{"formula": "Ga2Pd2GdSi", "sg": "Cmmm", "xc": "PET-OMat-S (machine-learned potential)", "transverse acoustic velocity vT in polycrystalline form [km/s]": 2.520, "Debye temperature from elastic constants [K]": 321.9}
{"formula": "Ga2AlLi3O6", "sg": "Cm", "case": "(010) face, 9.2 Å film", "xc": "DFT-HSE06", "surface formation energy [J/m2]": 0.8}
{"formula": "PtVSe4", "case": "point defect P_Se (site 3 of 4) in a sheet, 12.5% P", "xc": "MS2", "total magnetic moment per cell [Bohr magnetons]": 1, "maximum atom-resolved spin moment [Bohr magnetons]": 0.753}
{"formula": "Ga2Cu3NiHf2", "sg": "P3m1", "xc": "DFT-r2SCAN", "formation energy per atom [eV/atom]": -0.4}
{"formula": "TlWOBr4", "sg": "C2/m", "case": "neutral point defect V_Br (site 2 of 2), 28-atom cell", "xc": "vdW-DF-cx", "mean density of states in a window of roughly ±0.4 eV centred on EF [states/eV per atom]": 0.594}
{"formula": "In2CrS4", "sg": "Imma", "xc": "DFT-PBEsol", "crystallographic density Dx [g/cm3]": 4.612, "mean NN distance [angstrom]": 2.453, "unit-cell edge length a [angstrom]": 7.326, "b lattice parameter [angstrom]": 7.713, "lattice parameter c [angstrom]": 10.45, "average nearest-neighbor distance around S (CN = 4) [angstrom]": 2.522, "lab value": "In2CrS4 (spinel, Fd-3m): density 4.58 g/cm³ (X-ray density)"}
{"formula": "In2ScYN4", "sg": "P2_1/m", "case": "neutral point defect Sc_Y, 32-atom cell", "xc": "DFT-r2SCAN", "mean outward displacement of first-shell atoms from the defect site [angstrom]": -0.070, "displacement d_max of the most displaced host atom [angstrom]": 0.080}
{"formula": "W2S3Te", "sg": "C2/m", "xc": "DFT (LDA)", "CBM effective mass [m0]": 0.52}
{"formula": "Ag2ScY3", "sg": "P4/mmm", "xc": "DFT (LDA)", "mean density of states in a window of roughly ±0.2 eV centred on EF [states/eV per atom]": 1.053}
{"formula": "Ge11C", "sg": "C2", "case": "Al substituting for Ge (site 6 of 6), 1 in 22", "xc": "DFT (LDA)", "remark": "doubtful: it includes the strain energy of another functional's geometry", "substitution energy E_sub [eV]": -0.2}
{"formula": "Ga4InP3As2", "sg": "I-4m2", "case": "point defect O_As, 1 in 6", "xc": "DFT-PBEsol", "substitution energy E_sub [eV]": -1.4}
{"formula": "Al3NiPt2", "sg": "R3m", "case": "point defect Ga_Al (site 2 of 3), 4.76% Ga", "xc": "vdW-DF-cx", "mean density of states in a window of roughly ±0.4 eV centred on EF [states/eV per atom]": 0.505}